Crystal & Space group & Case & Method & Remark & Result \\
\hline
diamond cubic Si & Fd-3m & Se on Si's site next to interstitial N, charge +1, atom: Se with 4 Si at 2.41 to 3.08 Å, part of the defect & r2SCAN ΔSCF & such values missed their lab check, which had only other elements; one k-point can split like atoms by about 0.3 eV; less sure, as charge may have moved towards the hole & ΔE_B(Se 3d) relative to Se_Si (q = 0) 0.44 eV; final-state component of the Se 3d CLS (vs. Se_Si with q = 0) 0.25 eV \\
gas-phase dissociation SiBr(NMe2)3⁺ → Si(NMe2)3⁺ + Br & - & - & ωB97M-V//ωB97X-D3(BJ) & not checked against measurements & dissociation energy at 0 K 1.53 eV \\
non-crystalline In-Zn oxide of metal composition In:Zn = 5:1 & - & O atom (bonded to 4 In; 3.04 Å from the defect) at an O vacancy holding one H (charge +1; as H on metal; the missing O was bonded to 3 In; nearest metals In at 2.1 Å, In at 2.3 Å, In at 2.5 Å, In at 3.1 Å and In at 3.2 Å) & r2SCAN meta-GGA & such values missed their lab check; a learned potential made the glass & C_Q (e²qQ/h) of ¹⁷O -2.05 MHz; quadrupolar asymmetry 0.45 \\
polar orthorhombic (Pca21) HfO2 with Ti on 6.25% of the cation sites & - & (001) film at 0% biaxial strain, one quasi-random Hf30Ti2O64 cell, single domain, axis 1 the long one and 3 along the polarization as counted from fluorite & r2SCAN+rVV10 & not checked against measurements & effective piezoelectric coefficient d33,f of a clamped film along the film normal -3.94 pm/V \\
Si0.5Ge0.5(100)-(2×1) with one Cl per dimer atom & - & etch step (*Si)GeCl3 + Cl2(g) → *SiCl + GeCl4(g) (Cl2 breaking the last Ge-Si back bond; once the site has reacted with 2 Cl2), initial bond lengths at one Ge site: Ge–Cl 2.17, 2.17, 2.17 Å, Ge–Si 2.52 Å, cell area 1.22 nm² & RPBE//r2SCAN+rVV10 & not checked against measurements; includes the strain of a crowded layer; one random arrangement of the alloy & reaction energy at infinite separation of both reactants and products -4.44 eV \\
surface V_Si on RhSi(101) (MnP prototype, Rh/Si termination) & - & surface atoms displaced to the lowest-energy structure found in the as-cut cell & r2SCAN meta-GGA & not checked against measurements; uses lower magnetic states in which it wasn't relaxed & hop-rate prefactor along [010] (Vineyard, harmonic approximation) 6.5 THz; size of the imaginary frequency along the reaction coordinate at the transition state, migration along [010] 3.5 THz \\
conversion of Al(CH3CH(CH2)CH3)2* and Ti(CH3)Cl3* to Al(CH3CH(CH2)CH3)2Cl* and Ti(CH3)Cl2* on aluminum-terminated γ-TiAl(110) & - & - & RPBE//rev-vdW-DF2 & only an estimate, as no saddle converged & E_a relative to separately adsorbed reactants 0.58 eV \\
c-In2O3 & - & aluminum-nitrogen pair (Al(In)–N(O)), +1 charge state, on the indium site with 6 oxygen neighbors between 2.13 and 2.23 Å & r2SCAN meta-GGA & - & average Bader charge of 2 In atoms 3.7 Å from the defect center 1.93 e; average Bader charge of 2 O atoms 3.8 Å from the defect center -1.28 e; Bader charge of one In atom 3.8 Å from the defect center 1.89 e; Bader charge of one O atom 3.9 Å from the defect center -1.28 e; Bader charge of one O atom 4.4 Å from the defect center -1.27 e; Bader charge of one O atom 4.6 Å from the defect center -1.28 e \\
first transition state in the aqueous cleavage of the Zn-O bond of Zn(OH)(H2O)2-OZn(OH)(H2O)2 (a cluster model of an oxide of In, Ga, Zn or Sn, such as IGZO or ITO) by HF2⁻ & - & 3 further explicit waters, etchant at 1 mol/L, a path on which the metal first binds the new group; at this point: Zn-F forms & B3LYP-D4/C-PCM & - & zinc–oxygen separation along the bond to the leaving group 1.942 Å; imaginary-mode frequency ν_i (magnitude) 101 cm⁻¹; forming Zn–F bond distance 2.571 Å; bond angle between the attacking and departing groups 84 ° \\
Pd2Si & P-62m, No. 189 & stoichiometric composition & RPBE + transition-state theory with r2SCAN vibrations & the same calculation in r2SCAN missed its lab check on diffusion in compounds; the crystal distorts easily, so it may depend on the cell; a lower path may exist & Arrhenius activation energy of the c-axis mass-transport diffusion coefficient of Si (not the tracer coefficient) at 300 °C 0.47 eV \\
N occupying the oxygen site in underdense a-InGaZnO4 (ρ = 5.24 g cm⁻³) & - & O site with d(O–Ga) = 1.82 Å and d(O–In) = 2.15, 2.19 Å in the defect-free cell & HSE06 (relaxed in HSE06) & a learned potential made the glass; not checked against measurements, and a related check on crystals missed; the RPA puts such levels lower in energy; one site in one model & (+/-) thermodynamic transition level below the conduction band edge 0.95 eV \\
Ti3Pd5 & P4/mmm, No. 123 & cell and coordinates from the r²SCAN meta-GGA & r2SCAN + Boltzmann transport with a constant mean free path & this method missed its lab check; the lattice has imaginary phonons at 295 K in one or more functionals; the mean Hall coefficient's sign depends on the scattering that is assumed; the bands' parts of the mean Hall coefficient nearly cancel, so unequal scattering could change even its sign; so anisotropic that a polycrystal's value can lie far from the mean & 295 K ordinary Hall coeff. (low field, B along a, − for electrons, + for holes) 0.219 ×10⁻¹⁰ m³/C; low-field ordinary Hall coeff. (295 K, B ∥ c, n-type negative) 1.10 ×10⁻¹⁰ m³/C; orientationally averaged weak-field ordinary Hall coefficient at 295 K 0.512 ×10⁻¹⁰ m³/C \\